First-principles data

[HSE06@PBE] paraelectric lithium niobate: calculated E_g = 4.55 eV [experimental value: LiNbO3 (R3c): band gap = 4.0 eV (approximate)]
[DFT (PBE)] WMoPt₃Al₇ [P312], -3% isotropic strain within the (112̄0) plane: calculated E_g = 0.00 eV
[HSE06 hybrid DFT] SnSi3O8 [R3m]: calculated E_g = 5.03 eV
[HSE06@PBE] AlB₅N₆ [P6̄m2]: calculated E_g = 5.11 eV
[HSE06@PBE] MgCd₂S₃ [P6₃mc], +1% isotropic strain within the (101̄0) plane: calculated E_g = 2.48 eV
[DFT (PBEsol)] In2TeSe, sheet: calculated E_g = 1.13 eV
[DFT (PBE)] TiGeSi [F222], (001)-plane biaxial strain: +1%, cell clamped out of plane: calculated E_g = 0.00 eV
[GW (G₀W₀@PBEsol)] zinc-blende cadmium selenide: calculated E_g = 1.31 eV [experimental value: band gap = 1.7 eV (zincblende, 300 K)]